Simulation summary

Task: estimate the r2SCAN with a full core hole result for an O atom (of a hydroxyl; neighbours Zn at 2.05 Å (which has 4 O), Zn at 2.09 Å (5 O), In at 2.28 Å (6 O); H at 0.971 Å; 0.97 Å from the defect) at interstitial H (charge +1; as a hydroxyl; nearest metals Zn at 2.3 Å, Zn at 2.3 Å, Zn at 2.5 Å, In at 2.6 Å and Ga at 2.9 Å) in amorphous InGaZnO<sub>4</sub> (broadening of 1 eV, energy axis shifted so the ZnO peak matches experiment) (remark: not checked against measurements; a learned potential made the glass).
Answer: O K-edge XAS peak cross-section (1st of 2 peaks) 1.69 Mb and O K-edge absorption cross section at the 2nd of 2 peaks 0.49 Mb